Formula; Symmetry; System; Theory; Remark; Result
aluminum (Al); No. 225; under [111] uniaxial compressive stress; r2SCAN; -; "compressive load per unit instantaneous area at 0.8% axial shortening 1.02 GPa; compressive load per unit instantaneous area at 2% axial shortening 2.62 GPa; compressive load per unit instantaneous area at 4% axial shortening 5.48 GPa; compressive load per unit instantaneous area at 6% axial shortening 8.67 GPa; compressive load per unit instantaneous area at 8% axial shortening 12.2 GPa; compressive load per unit instantaneous area at 10% axial shortening 15.3 GPa"
cobalt disilicide (CoSi₂); No. 225; fluorite structure, uniaxial compression along [110], other stress components relaxed; PBEsol; -; "compressive load per unit instantaneous area at 0.8% axial shortening 1.62 GPa; compressive load per unit instantaneous area at 2% axial shortening 3.69 GPa; compressive load per unit instantaneous area at 4% axial shortening 6.25 GPa"
gallium(III) nitride (GaN); No. 186; wurtzite, uniaxial compression along [2-1-10], all other stress components relaxed; r2SCAN; "past the peak, where the crystal may have given way; past the first instability in r2SCAN"; compressive load per unit instantaneous area at 28% axial shortening 154.0 GPa
Cu; Fm-3m; in compression along [110], other stresses relaxed; PBEsol; past the first instability in r2SCAN; "compressive load per unit instantaneous area at 8% axial shortening 24.6 GPa; compressive load per unit instantaneous area at 10% axial shortening 35.3 GPa; compressive load per unit instantaneous area at 12% axial shortening 48.9 GPa; compressive load per unit instantaneous area at 14% axial shortening 65.5 GPa; compressive load per unit instantaneous area at 16% axial shortening 85.9 GPa; compressive load per unit instantaneous area at 18% axial shortening 110.4 GPa"
germanium (Ge); No. 227; under [111] uniaxial compressive stress; r2SCAN; -; "compressive load per unit instantaneous area at 12% axial shortening 18.3 GPa; compressive load per unit instantaneous area at 14% axial shortening 20.3 GPa; compressive load per unit instantaneous area at 16% axial shortening 22.0 GPa; compressive load per unit instantaneous area at 17.4% axial shortening 22.3 GPa; compressive load per unit instantaneous area at 18% axial shortening 22.3 GPa; compressive load per unit instantaneous area at 19% axial shortening 21.8 GPa"
silicon (Si); No. 227; under [100] uniaxial compressive stress; PBEsol; -; "compressive load per unit instantaneous area at 12% axial shortening 9.22 GPa; compressive load per unit instantaneous area at 14% axial shortening 9.61 GPa; compressive load per unit instantaneous area at 16% axial shortening 9.80 GPa; compressive load per unit instantaneous area at 18% axial shortening 9.70 GPa; compressive load per unit instantaneous area at 20% axial shortening 9.60 GPa; compressive load per unit instantaneous area at 22% axial shortening 9.21 GPa"
TiSi2; Fddd; C54 structure, axes b < a < c, in compression along [010], other stresses relaxed; RPBE; past the first instability in r2SCAN; "compressive load per unit instantaneous area at 14% axial shortening 49.6 GPa; compressive load per unit instantaneous area at 14.6% axial shortening 50.3 GPa; compressive load per unit instantaneous area at 15% axial shortening 50.3 GPa; compressive load per unit instantaneous area at 15.3% axial shortening 49.9 GPa; compressive load per unit instantaneous area at 15.6% axial shortening 49.5 GPa; compressive load per unit instantaneous area at 16% axial shortening 48.1 GPa"
HfO2; P21/c; baddeleyite structure, axes a < b < c, β = 100°, in compression along [001], other stresses relaxed; RPBE; -; "compressive load per unit instantaneous area at 12% axial shortening 21.7 GPa; compressive load per unit instantaneous area at 14% axial shortening 24.1 GPa; compressive load per unit instantaneous area at 16% axial shortening 25.6 GPa; compressive load per unit instantaneous area at 18% axial shortening 31.8 GPa; compressive load per unit instantaneous area at 19% axial shortening 36.6 GPa"
ruthenium aluminide (RuAl); No. 221; under [100] uniaxial compressive stress; RPBE; -; "compressive load per unit instantaneous area at 0.8% axial shortening 1.70 GPa; compressive load per unit instantaneous area at 2% axial shortening 4.41 GPa; compressive load per unit instantaneous area at 4% axial shortening 9.45 GPa; compressive load per unit instantaneous area at 6% axial shortening 15.5 GPa; compressive load per unit instantaneous area at 8% axial shortening 22.8 GPa; compressive load per unit instantaneous area at 10% axial shortening 31.5 GPa"
AlN; P63mc; wurtzite structure, in compression along [2-1-10], other stresses relaxed; r2SCAN; -; "compressive load per unit instantaneous area at 0.8% axial shortening 2.88 GPa; compressive load per unit instantaneous area at 2% axial shortening 7.36 GPa; compressive load per unit instantaneous area at 4% axial shortening 15.6 GPa; compressive load per unit instantaneous area at 6% axial shortening 24.6 GPa; compressive load per unit instantaneous area at 8% axial shortening 34.8 GPa; compressive load per unit instantaneous area at 10% axial shortening 46.0 GPa"
Mo; Im-3m; in compression along [100], other stresses relaxed; PBEsol; -; "compressive load per unit instantaneous area at 11% axial shortening 39.8 GPa; compressive load per unit instantaneous area at 12% axial shortening 39.2 GPa; compressive load per unit instantaneous area at 14% axial shortening 34.4 GPa"
lithium tantalate (LiTaO₃); No. 161; structure type LiNbO₃, compressive load ∥ [10-10], other σij = 0; PBEsol; past the first instability in r2SCAN; "compressive load per unit instantaneous area at 18% axial shortening 45.1 GPa; compressive load per unit instantaneous area at 20% axial shortening 48.9 GPa; compressive load per unit instantaneous area at 21% axial shortening 48.9 GPa"
iridium (Ir); No. 225; under [110] uniaxial compressive stress; r2SCAN; -; "compressive load per unit instantaneous area at 0.8% axial shortening 5.13 GPa; compressive load per unit instantaneous area at 2% axial shortening 13.7 GPa; compressive load per unit instantaneous area at 4% axial shortening 30.4 GPa; compressive load per unit instantaneous area at 6% axial shortening 50.2 GPa; compressive load per unit instantaneous area at 8% axial shortening 73.0 GPa; compressive load per unit instantaneous area at 10% axial shortening 98.9 GPa"
InP; F-43m; in compression along [100], other stresses relaxed; RPBE; -; "compressive load per unit instantaneous area at 24% axial shortening 6.62 GPa; compressive load per unit instantaneous area at 26% axial shortening 6.63 GPa; compressive load per unit instantaneous area at 28% axial shortening 6.57 GPa; compressive load per unit instantaneous area at 30% axial shortening 6.59 GPa"
tungsten disilicide (WSi₂); No. 139; C11b-type, [100] compression, transverse and shear stresses relaxed; PBEsol; past the first instability in r2SCAN; compressive load per unit instantaneous area at 16% axial shortening 11.5 GPa
LN (LiNbO₃); No. 161; structure type LiNbO₃, compressive load ∥ [0001], other σij = 0; RPBE; past the first instability in r2SCAN; "compressive load per unit instantaneous area at 18% axial shortening 34.9 GPa; compressive load per unit instantaneous area at 20% axial shortening 39.2 GPa; compressive load per unit instantaneous area at 22% axial shortening 43.4 GPa; compressive load per unit instantaneous area at 24% axial shortening 47.7 GPa; compressive load per unit instantaneous area at 26% axial shortening 51.5 GPa; compressive load per unit instantaneous area at 28% axial shortening 55.1 GPa"
tantalum mononitride (TaN); No. 187; structure type WC, compressive load ∥ [10-10], other σij = 0; PBEsol; -; compressive load per unit instantaneous area at 18% axial shortening 93.7 GPa